Sn2CaBaTe2O12 (space group P312, #149) by r²SCAN → formation energy -1.97 eV/atom
Bi2PbSe4 (space group R-3m, #166), NSP calculation by r2SCAN+rVV10 → formation energy -0.50 eV/atom
NiCoFeSi2P4 (space group P-1, #2) by r²SCAN → formation energy -0.33 eV/atom
KCsI2 (space group Fd-3m, #227) by r2SCAN+rVV10 → formation energy -1.72 eV/atom
PdFe2 (space group I4/mmm, #139) by r²SCAN → formation energy -0.04 eV/atom
MgPb4SeS4 (space group I4/m, #87) by r²SCAN → formation energy -0.82 eV/atom
Ti3Pb2Ba2GeO12 (space group R3m, #160) by r2SCANh → formation energy -2.72 eV/atom
Ga3N2O2F11 (space group C2/c, #15) by r2SCANh → formation energy -2.12 eV/atom